First-principles data

| Compound | Space group | Method | Result |
|---|---|---|---|
| Ca1 Rh2 Y1 Zn1 | Imm2, no. 44 | DFT-r2SCAN | 4d orbital population per Y atom (occupied states) 2.0; occupied Y 4d band centre relative to E_F -2.28 eV; 4d orbital population per Rh atom (occupied states) 8.7; occupied Rh 4d band centre relative to E_F -2.10 eV; 3d orbital population per Zn atom (occupied states) 10; occupied Zn 3d band centre relative to E_F -7.10 eV |
| Br1 Cl1 Sn1 | Pnma, no. 62 | r2SCAN+rVV10 | 5s orbital population per Sn atom (occupied states) 1.9; occupied Sn 5s band center relative to the valence band maximum -4.60 eV; 5p orbital population per Sn atom (occupied states) 1.4; 4p orbital population per Br atom (occupied states) 5.3; occupied Br 4p band center relative to the valence band maximum -1.88 eV; 3p orbital population per Cl atom (occupied states) 5.4 |
| Nb3 S6 Zr1 | P6_322, no. 182 | DFT-r2SCAN | 4d orbital population per Zr atom (occupied states) 2.9; 4d orbital population per Nb atom (occupied states) 4.2; 3p orbital population per S atom (occupied states) 4.5; occupied S 3p band centre relative to E_F -4.78 eV |
| At2 Li5 N1 | Immm, no. 71 | DFT-r2SCAN | 2p orbital population per N atom (occupied states) 5.0; occupied N 2p band center relative to the valence band maximum -0.25 eV; 6p orbital population per At atom (occupied states) 5.6; occupied At 6p band center relative to the valence band maximum -2.52 eV |
| Cl6 Cs1 V1 Y1 | P312, no. 149 | r2SCAN+U+rVV10 | 5p orbital population per Cs atom (occupied states) 6.0; occupied Cs 5p band center relative to the valence band maximum -7.99 eV; 4d orbital population per Y atom (occupied states) 1.6; 3d orbital population per V atom (occupied states) 3.6; occupied V 3d band center relative to the valence band maximum -0.83 eV; 3p orbital population per Cl atom (occupied states) 5.5 |
| Ba2 Np1 O6 Tl1 | C2/m, no. 12 | DFT-r2SCAN | 6s orbital population per Tl atom (occupied states) 1.8; occupied Tl 6s band center relative to the valence band maximum -3.52 eV; 6p orbital population per Tl atom (occupied states) 0.7; occupied Tl 6p band center relative to the valence band maximum -3.04 eV; 5p orbital population per Ba atom (occupied states) 5.9; occupied Ba 5p band center relative to the valence band maximum -11.50 eV |
| Ge2 In3 Mn1 Sc3 | P-62m, no. 189 | DFT-r2SCAN | 3d orbital population per Sc atom (occupied states) 1.9; occupied Sc 3d band centre relative to E_F -1.87 eV; 3d orbital population per Mn atom (occupied states) 5.7; occupied Mn 3d band centre relative to E_F -2.62 eV; 5s orbital population per In atom (occupied states) 1.1; occupied In 5s band centre relative to E_F -6.37 eV |
| O3 Sb1 Tl1 | P-31c, no. 163 | r2SCAN+rVV10 | 6s orbital population per Tl atom (occupied states) 1.7; occupied Tl 6s band center relative to the valence band maximum -3.19 eV; 6p orbital population per Tl atom (occupied states) 0.7; occupied Tl 6p band center relative to the valence band maximum -3.11 eV; 5s orbital population per Sb atom (occupied states) 0.7; occupied Sb 5s band center relative to the valence band maximum -8.79 eV |
| Nb3 Zn1 | Pm-3m, no. 221 | DFT-r2SCAN | 4d orbital population per Nb atom (occupied states) 4.4; occupied Nb 4d band centre relative to E_F -1.88 eV; 3d orbital population per Zn atom (occupied states) 9.9; occupied Zn 3d band centre relative to E_F -7.11 eV |
| Ca1 Se2 Te1 | P4/mmm, no. 123 | r2SCAN+rVV10 | 5s orbital population per Te atom (occupied states) 1.9; occupied Te 5s band centre relative to E_F -11.60 eV; 5p orbital population per Te atom (occupied states) 3.8; occupied Te 5p band centre relative to E_F -3.53 eV; 4p orbital population per Se atom (occupied states) 4.8; occupied Se 4p band centre relative to E_F -3.51 eV |
| Cl4 Cs1 Pu1 | P2_1/c, no. 14 | r2SCAN+U | 5p orbital population per Cs atom (occupied states) 6.0; occupied Cs 5p band center relative to the valence band maximum -7.47 eV; 6d orbital population per Pu atom (occupied states) 1.7; 5f orbital population per Pu atom (occupied states) 5.2; occupied Pu 5f band center relative to the valence band maximum -0.58 eV; 3p orbital population per Cl atom (occupied states) 5.5 |
| Tm2 Zn17 | P6_3/mmc, no. 194 | DFT-r2SCAN | 5d orbital population per Tm atom (occupied states) 3.1; occupied Tm 5d band centre relative to E_F -2.24 eV; 3d orbital population per Zn atom (occupied states) 10; occupied Zn 3d band centre relative to E_F -7.83 eV |
| Cu2 Ni5 Rh2 | C2/m, no. 12 | DFT-r2SCAN | 3d orbital population per Ni atom (occupied states) 8.8; occupied Ni 3d band centre relative to E_F -2.18 eV; 4d orbital population per Rh atom (occupied states) 8.4; occupied Rh 4d band centre relative to E_F -2.97 eV; 3d orbital population per Cu atom (occupied states) 9.7; occupied Cu 3d band centre relative to E_F -2.98 eV |
| Ac2HgOsO8 | C2/m | DFT-r2SCAN | 5d orbital population per Os atom (occupied states) 4.6; occupied Os 5d band center relative to the valence band maximum -5.71 eV; 2p orbital population per O atom (occupied states) 4.7; occupied O 2p band center relative to the valence band maximum -2.12 eV |
| La2NiIr3Ge4 | P-4m2 | DFT-r2SCAN | 5d orbital population per La atom (occupied states) 2.2; occupied La 5d band centre relative to E_F -2.84 eV; 4f orbital population per La atom (occupied states) 0.2; occupied La 4f band centre relative to E_F -1.93 eV; 3d orbital population per Ni atom (occupied states) 8.8; occupied Ni 3d band centre relative to E_F -2.12 eV |
| Ga1 Ge1 La1 Sr1 | Amm2, no. 38 | DFT-r2SCAN | 4p orbital population per Ga atom (occupied states) 2.5; occupied Ga 4p band centre relative to E_F -1.64 eV; 4s orbital population per Ge atom (occupied states) 1.4; occupied Ge 4s band centre relative to E_F -8.28 eV; 4p orbital population per Ge atom (occupied states) 3.1; occupied Ge 4p band centre relative to E_F -2.11 eV |
| C13H13BrO4S | P-1, no. 2 | r2SCAN+rVV10 | 3p orbital population per S atom (occupied states) 2.8; occupied S 3p band center relative to the valence band maximum -4.98 eV; 4p orbital population per Br atom (occupied states) 5.1; occupied Br 4p band center relative to the valence band maximum -2.49 eV |
| K2 Nb1 O12 Os3 | C2, no. 5 | DFT-r2SCAN | 2p orbital population per O atom (occupied states) 4.8; occupied O 2p band center relative to the valence band maximum -4.23 eV |
| H1 O5 Rb1 Si2 | Pna2_1, no. 33 | DFT-r2SCAN | 4p orbital population per Rb atom (occupied states) 6.0; occupied Rb 4p band center relative to the valence band maximum -8.16 eV; 1s orbital population per H atom (occupied states) 0.4; occupied H 1s band center relative to the valence band maximum -6.25 eV; 3p orbital population per Si atom (occupied states) 0.9; occupied Si 3p band center relative to the valence band maximum -4.57 eV |
| C22H24La2O16 | P-1, no. 2 | r2SCAN+rVV10 | 2p orbital population per C atom (occupied states) 2.6; occupied C 2p band center relative to the valence band maximum -4.44 eV; 2p orbital population per O atom (occupied states) 4.7; occupied O 2p band center relative to the valence band maximum -3.08 eV |
| In1 Rh6 Zn5 | Immm, no. 71 | DFT-r2SCAN | 4d orbital population per Rh atom (occupied states) 8.7; occupied Rh 4d band centre relative to E_F -1.95 eV; 3d orbital population per Zn atom (occupied states) 10; occupied Zn 3d band centre relative to E_F -6.73 eV; 5s orbital population per In atom (occupied states) 1.2; occupied In 5s band centre relative to E_F -6.50 eV |
| Cr1 Ga2 V2 | C2/m, no. 12 | DFT-r2SCAN | 3d orbital population per V atom (occupied states) 3.9; occupied V 3d band centre relative to E_F -1.53 eV; 3d orbital population per Cr atom (occupied states) 5.1; occupied Cr 3d band centre relative to E_F -1.89 eV; 4s orbital population per Ga atom (occupied states) 1.1; occupied Ga 4s band centre relative to E_F -7.12 eV |
| Ba1 O8 Sn1 V2 | C2/m, no. 12 | DFT-r2SCAN | 5p orbital population per Ba atom (occupied states) 5.9; occupied Ba 5p band center relative to the valence band maximum -10.03 eV; 5s orbital population per Sn atom (occupied states) 0.6; occupied Sn 5s band center relative to the valence band maximum -6.28 eV; 5p orbital population per Sn atom (occupied states) 0.8; occupied Sn 5p band center relative to the valence band maximum -3.99 eV |
| Au14 Pd1 Pt1 | Amm2, no. 38 | DFT-r2SCAN | 4d orbital population per Pd atom (occupied states) 9.4; occupied Pd 4d band centre relative to E_F -2.10 eV; 5d orbital population per Pt atom (occupied states) 9.2; occupied Pt 5d band centre relative to E_F -2.36 eV; 5d orbital population per Au atom (occupied states) 9.8; occupied Au 5d band centre relative to E_F -4.24 eV |
| Ga2 In1 Pd9 | P4/mmm, no. 123 | DFT-r2SCAN | 4d orbital population per Pd atom (occupied states) 9.3; occupied Pd 4d band centre relative to E_F -2.64 eV; 5s orbital population per In atom (occupied states) 1.1; occupied In 5s band centre relative to E_F -6.06 eV; 5p orbital population per In atom (occupied states) 1.9; occupied In 5p band centre relative to E_F -3.64 eV |
| In1 Y5 Zn2 | I4/mcm, no. 140 | DFT-r2SCAN | 5p orbital population per In atom (occupied states) 2.8; occupied In 5p band centre relative to E_F -1.44 eV |
| Rb2S2O3·H2O | C2/m, no. 12 | DFT-r2SCAN | 4p orbital population per Rb atom (occupied states) 6.0; occupied Rb 4p band center relative to the valence band maximum -9.65 eV; 1s orbital population per H atom (occupied states) 0.4; occupied H 1s band center relative to the valence band maximum -7.81 eV; 3p orbital population per S atom (occupied states) 3.0; occupied S 3p band center relative to the valence band maximum -2.38 eV |
| Ir4 La2 Ni1 Si3 | P-4m2, no. 115 | DFT-r2SCAN | 5d orbital population per La atom (occupied states) 2.2; occupied La 5d band centre relative to E_F -3.11 eV; 4f orbital population per La atom (occupied states) 0.2; occupied La 4f band centre relative to E_F -2.28 eV; 3d orbital population per Ni atom (occupied states) 8.8; occupied Ni 3d band centre relative to E_F -1.95 eV |
| Rb2Hf3OF12 | R-3m | DFT-r2SCAN | 2p orbital population per F atom (occupied states) 5.6; occupied F 2p band center relative to the valence band maximum -2.15 eV |
| Br6 Pu1 Tl2 | P-31m, no. 162 | r2SCAN+rVV10 | 4p orbital population per Br atom (occupied states) 5.2; occupied Br 4p band center relative to the valence band maximum -1.91 eV |
| Au5 Eu1 Ga1 | I-4m2, no. 119 | DFT-r2SCAN | 5d orbital population per Eu atom (occupied states) 1.9; occupied Eu 5d band centre relative to E_F -3.65 eV; 4f orbital population per Eu atom (occupied states) 6.8; occupied Eu 4f band centre relative to E_F -0.28 eV; 5d orbital population per Au atom (occupied states) 9.7; occupied Au 5d band centre relative to E_F -4.64 eV |
| Cu4 F12 Sr1 | Im-3, no. 204 | DFT-r2SCAN | 3d orbital population per Cu atom (occupied states) 8.9; occupied Cu 3d band centre relative to E_F -3.64 eV; 2p orbital population per F atom (occupied states) 5.7; occupied F 2p band centre relative to E_F -3.99 eV |